Calculations on the reaction Si-O + NH3 → Si-NH2 + H-O of one molecule with one Si-O bond in amorphous phase of CaMgSi2O6 (at a representative 1.68 Å Si–O bond, with the attacked Si coordinated by 4 O, and the leaving O by 2 Si and 1 Ca at 89° and 124° to that bond) with rev-vdW-DF2 on r2SCAN+rVV10 geometries (remark: not checked against measurements; a learned potential made the glass; other bonds change too; the search is unsure in glasses with a metal; includes a lasting rearrangement of the glass) yield an energy of the molecule beside the bond before it reacts (relative to the free gas and the empty glass) of 1.42 eV.

Calculations on subsurface interstitial O under the Cu(111) surface (the most weakly bound atom of an adsorbed layer of 9.9 O atoms/nm² (5 per cell), with the others left on the surface, most stable site 2.15 to 4.3 Å deep) with rev-vdW-DF2 (remark: the layer reconstructs the surface, and other reconstructions may be lower; a whole plane shifted sideways, so it may depend on the slab's size; metastable, as a structure with a displaced host atom lies lower) yield a largest displacement of a host atom (in the cell, from all its O atoms together) of 1.41 Å and a strain energy of the host lattice (in the cell, from all its O atoms together) of 3.93 eV.